Simulation summary

Calculations on Ag3P2O7 (Imma, orthorhombic) with r2SCAN yield a mean Bader basin volume (Ag) of 18.9 Å³, a mean Bader basin volume (P) of 2.9 Å³ and a mean Bader basin volume (O) of 15.4 Å³.
With r2SCAN+rVV10, we obtain for cesium strontium hydride (Cs4SrH6) (R-3c, rhombohedral) a mean Bader basin volume (Cs) of 41.2 Å³, a mean Bader basin volume (Sr) of 19.8 Å³ and a mean Bader basin volume (H) of 18.4 Å³.
Calculations on strontium copper phosphide (Sr3Cu2P4) (C2/m, monoclinic) with r2SCAN yield a mean Bader basin volume (Sr) of 18.7 Å³, a mean Bader basin volume (Cu) of 16.5 Å³ and a mean Bader basin volume (P) of 26.3 Å³.
With r2SCAN, we obtain for Ti4Au2Zn5 intermetallic (P2/m, monoclinic) a mean Bader basin volume (Ti) of 12.1 Å³, a mean Bader basin volume (Au) of 21.3 Å³ and a mean Bader basin volume (Zn) of 17.0 Å³.
Calculations on MoNi4Pt3 intermetallic (Immm, orthorhombic) with r2SCAN yield a mean Bader basin volume (Mo) of 12.1 Å³, a mean Bader basin volume (Ni) of 10.6 Å³ and a mean Bader basin volume (Pt) of 16.6 Å³.
Calculations on Bi2Sn2Po5 (P-3m1, trigonal) with r2SCAN+rVV10 yield a mean Bader basin volume (Sn) of 27.6 Å³, a mean Bader basin volume (Bi) of 30.3 Å³ and a mean Bader basin volume (Po) of 40.7 Å³.
Calculations on Ca8PtIn2 intermetallic (C2/m, monoclinic) with r2SCAN yield a mean Bader basin volume (Ca) of 18.6 Å³, a mean Bader basin volume (Pt) of 64.6 Å³ and a mean Bader basin volume (In) of 66.7 Å³.
Calculations on yttrium gallium carbide (Y4Ga2C) (I4/mmm, tetragonal) with r2SCAN yield a mean Bader basin volume (Y) of 17.9 Å³, a mean Bader basin volume (Ga) of 39.5 Å³ and a mean Bader basin volume (C) of 18.2 Å³.
With r2SCAN, we obtain for cesium platinum oxide (Cs3PtO4) (I4/mmm, tetragonal) a mean Bader basin volume (Cs) of 33.2 Å³, a mean Bader basin volume (Pt) of 20.2 Å³ and a mean Bader basin volume (O) of 16.2 Å³.
Calculations on NaLi3Rh2O6 (C2/m) with r2SCAN yield a mean Bader basin volume (Na) of 6.8 Å³, a mean Bader basin volume (Li) of 3.1 Å³, a mean Bader basin volume (Rh) of 10.8 Å³ and a mean Bader basin volume (O) of 12.7 Å³.
With r2SCAN, we obtain for tungsten ruthenium boride (W2Ru6B) (Fm-3m, cubic) a mean Bader basin volume (W) of 14.0 Å³, a mean Bader basin volume (Ru) of 14.4 Å³ and a mean Bader basin volume (B) of 5.5 Å³.
With r2SCAN+rVV10, we obtain for C7H6N2S2 (P21/c, monoclinic) a mean Bader basin volume (C) of 10.3 Å³, a mean Bader basin volume (H) of 5.4 Å³, a mean Bader basin volume (N) of 11.9 Å³ and a mean Bader basin volume (S) of 27.8 Å³.